{"formula": "fcc scandium(II) hydride", "case": "+1% biaxial strain parallel to (001)", "xc": "GGA-PBEsol", "density of states within about 0.2 eV of the Fermi level [states/eV per atom]": 0.237, "mean Fermi velocity [10⁵ m/s]": 5.606, "energy relative to the unstrained cell [meV/atom]": 0.929, "mean in-plane stress, positive in tension [GPa]": 1.862}
{"formula": "CoBC", "sg": "P-6m2", "xc": "GGA-PBEsol", "remark": "doubtful: it includes the strain energy of another functional's geometry", "formation energy [eV per atom]": 0.31}
{"formula": "In3GaSe3S", "sg": "P3m1", "case": "-1.6% biaxial strain parallel to (0001)", "xc": "PBE+D3(BJ)", "mean electron effective mass [electron masses]": 0.11}
{"formula": "PdPb2", "sg": "I4/mcm", "case": "+4.5% biaxial strain in the (001) plane", "xc": "LDA", "density of states within about 0.2 eV of the Fermi level [states/eV per atom]": 0.568}
{"formula": "Pb2TiSnO6", "sg": "P4mm", "case": "-1% biaxial strain in the (001) plane", "xc": "GGA-PBEsol", "lattice constant a [Å]": 3.949, "lattice constant c [Å]": 8.327, "density [g/cm³]": 8.656, "mean distance to the nearest neighbour [Å]": 2.065, "shortest distance from O to its first shell of neighbours [Å]": 1.805, "longest distance from O to its first shell of neighbours [Å]": 2.194}
{"formula": "IrCo3", "sg": "R-3m", "xc": "r²SCAN", "density of states within about 0.2 eV of the Fermi level [states/eV per atom]": 0.900, "mean Fermi velocity [10⁵ m/s]": 3.865, "spin polarisation near the Fermi level [%]": -65.27, "largest spin moment on one atom [μB]": 2.013}
{"formula": "FeNiB", "sg": "Fmmm", "case": "under uniaxial strain of +1.5% in the [001] direction", "xc": "LDA (VWN)", "density of states within about 0.2 eV of the Fermi level [states/eV per atom]": 0.923, "spin polarisation near the Fermi level [%]": -11.80, "largest spin moment on one atom [μB]": 1.278}
{"formula": "FeNi3", "sg": "Cmmm", "xc": "PW91", "formation energy [eV per atom]": -0.05}